Calculated properties

At the GFN1-xTB (tight binding) level, B3N2P [Imm2] (-1.5% biaxial strain in the (100) plane, other dimensions held) shows an E_strain of 8.425 meV/atom and an average in-plane stress (tensile positive) of -11.92 GPa.
At the r²SCAN level, hexagonal zinc(II) sulfide (+2.25% shear strain between [1-100] and [0001]) shows an E_strain of 0.915 meV/atom and a shear stress component of 0.665 GPa.